* AuGaSc in P6_3/mmc: WC density of states within about 0.2 eV of the Fermi energy 0.641 states/eV per atom
* CoInNiSb (100) surface in P2_1, d_slab = 14.6 Å: vdW-DF2 (remark: doubtful: it includes the strain energy of another functional's geometry) surface energy -0.16 J/m2
* monoclinic P2W, Ir_W center, 1-in-12 replacement: r2SCAN+SOC energy of substitution 0.72 eV
* Ag2Au8Sc (100) surface in C2/m, d_slab = 21.4 Å: r2SCAN E_vac − E_F 4.32 eV
* GaSH in P1, As substituting for S (site 1 of 2), 1 in 8: HSE06+D3(BJ) (remark: doubtful: it includes the strain energy of another functional's geometry) energy of substitution 2.56 eV
* PtRh7 in Fm-3m, Pd_Pt center, 1-in-4 replacement: WC density of states within about 0.4 eV of the Fermi energy 1.432 states/eV per atom
* Ru5W, (10-10) thin film, thickness ≈ 8 Å, indexed as {11-20} in the underlying hexagonal cell, Cu substituted for the outermost Ru: PBEsol+DMFT largest local d moment surviving at long times in the paramagnet 0.118 μ_B, maximum instantaneous local moment of a d shell 1.558 μ_B, quasiparticle mass renormalization 1.113
* Cu5Pd4 in I4/mmm: LDA density of states within about 0.2 eV of the Fermi energy 0.558 states/eV per atom